Calculated properties

CoNi2 (001) (I4_1/amd), 10.3 Å film | r²SCAN (remark: doubtful) | spin polarization around the Fermi energy: -75.10 %
Co4NiCu2 (11-20) (R3m), 4.9 Å film | WC (remark: doubtful) | spin polarization around the Fermi energy: -65.85 %
FePtPdNi5 (Amm2), Zn substituting for Pt, 1 in 4 | GGA-PBEsol (remark: doubtful: the average over energy may be far from the value at the Fermi level itself, and can even change the other way) | spin polarization around the Fermi energy: -47.05 %
NiAgCu2 (11-20) (R3m), 3.9 Å film | GGA-PBEsol (remark: doubtful) | spin polarization around the Fermi energy: -48.82 %
Co2CuAl3 (P4/mmm), (110) surface, 4.0 Å film | HSE (remark: doubtful) | spin polarization around the Fermi energy: -10.56 %
Sr5Ir3O12 (P-62m), iridium-site ruthenium (Ru_Ir), 1 in 6 | GGA-PBEsol | spin polarization around the Fermi energy: 7.52 % | total spin moment ms of the cell: 0.231 Bohr magnetons | highest spin moment of any atom: 1.006 Bohr magnetons
Ba3FeNb2O9 (P-3m1) | r²SCAN | spin polarization around the Fermi energy: -98.00 % | highest spin moment of any atom: 3.709 Bohr magnetons
Co5Cu2 (Immm), (100) surface, 4.9 Å film | AM05 (remark: doubtful) | spin polarization around the Fermi energy: -66.51 %
Ti4NiZn (110) (P4/mmm), 8.4 Å film | r²SCAN (remark: doubtful) | spin polarization around the Fermi energy: -1.83 %
Ba2SnPbOs2O12 (C2) | r²SCAN (remark: doubtful: two programs disagree under PBEsol) | spin polarization around the Fermi energy: 70.75 % | highest spin moment of any atom: 0.742 Bohr magnetons
ordered Hf0.8Zr0.2Co (110) (P4/mmm), 6.6 Å film | HSE | spin polarization around the Fermi energy: -11.15 % | highest spin moment of any atom: 1.644 Bohr magnetons
Ba2Cu2CoO2S2 (I4/mmm), neutral He interstitial, 36-atom cell | GGA-PBEsol (remark: doubtful) | spin polarization around the Fermi energy: -63.74 % | total spin moment ms of the cell: 7.989 Bohr magnetons
YMn2PN (100) (Cmcm), 3.6 Å film | r²SCAN | spin polarization around the Fermi energy: 12.97 % | highest spin moment of any atom: 3.804 Bohr magnetons
PtNiCu2 (P4mm) | rVV10 (remark: doubtful) | spin polarization around the Fermi energy: -14.88 % | highest spin moment of any atom: 0.251 Bohr magnetons
Zr2MnRh (110) (P4/mmm), 9.0 Å film | HISS | spin polarization around the Fermi energy: -5.15 % | highest spin moment of any atom: 3.947 Bohr magnetons
AuCu3 (P6_3/mmc), copper-site cobalt (Co_Cu), 1 in 18 | r²SCAN | spin polarization around the Fermi energy: -6.81 % | highest spin moment of any atom: 1.943 Bohr magnetons